Simulation summary

When Zr<sub>6</sub>RuSi<sub>2</sub> (P-62m, No. 189) is calculated with SCAN (remark: doubtful: it includes the strain energy of another functional's geometry), the formation energy per atom is -0.63 eV atom⁻¹.
We ran DFT (r2SCAN) on KScSiSe<sub>2</sub>S<sub>2</sub> (P2<sub>1</sub>, No. 4) and found that its formation energy per atom is -1.41 eV atom⁻¹.
We ran hybrid DFT (HSE06) on Hf<sub>7</sub>AlN<sub>2</sub> (Fm-3m, No. 225) (at the lattice parameters of Ti<sub>7</sub>AlN<sub>2</sub>) and found that its compression modulus is 364 GPa.
When orthorhombic cobalt platinum nickel silicide (CoPtNiSi3) (#25) (biaxially strained by -0.5% in the (100) plane) is calculated with PET-OMat-S (machine-learned potential) (remark: doubtful: it relaxed to a cell whose proportions differ from the given one's by over 8%), the strain-induced change in total energy is 0.073 meV/atom and the mean in-plane stress (negative in compression) is -0.111 GPa.
We ran rev-vdW-DF2 on hydrogen fluoride (Fm-3m, No. 225) (at 1.5 GPa) and found that its strong optical absorption onset E<sub>onset</sub> at 10 μm⁻¹ is 3.896 eV, its R(589 nm) is 14.85 %, its n at 589 nm is 2.254, its Im(ñ) at 589 nm is 0.000, its n at 193 nm is 2.709 and its Im(ñ) at 193 nm is 1.231.
When K<sub>3</sub>SeF (Pm-3m, No. 221) is calculated with DFT (r2SCAN), the effective mass of electrons is 0.31 m₀.
We ran HSE06+D3 on Xe (Fm-3m) and found that its calculated smallest direct gap is 7.383 eV and its harmonic average of the effective mass of holes over crystal directions is 1.981 m₀. In experiments on Xe (solid, Fm-3m), the band gap is 9.3 eV (55 K).
When Sb<sub>4</sub>S<sub>3</sub>Se<sub>2</sub>Te (P3m1, No. 156) (uniaxially strained by +0.75% along [1-100]) is calculated with MACE-MPA-0+D3(BJ) (machine-learned potential), the strain-induced change in total energy is 0.177 meV/atom and the uniaxial tensile stress (negative in compression) is 0.285 GPa.
We ran DFT (PBEsol) on ordered Hf<sub>0.6</sub>Zr<sub>0.4</sub>O<sub>2</sub> (R-3m, No. 166) and found that its effective mass of electrons is 0.90 m₀.
We ran PET-OMat-S+D3(BJ) (machine-learned potential) on NaAcPb2S4 (Cmme) and found that its transverse wave speed c<sub>T</sub> in a polycrystalline solid is 2.049 km/s and its Debye temperature Θ<sub>D</sub> from the average sound velocity is 229.8 K.
We ran DFT (PBEsol) on MgAg<sub>2</sub>SnTe<sub>3</sub>Se (Ama2, No. 40) and found that its energy difference ΔE with respect to the Cm arrangement having 50% dissimilar-atom pairs is 4.050 meV/atom.
When CoPtPdCu (P4mm) (spins up-up-down) is calculated with DFT (PBEsol) (remark: doubtful), the E − E(parallel-spin start) is 184.3 meV per Co atom.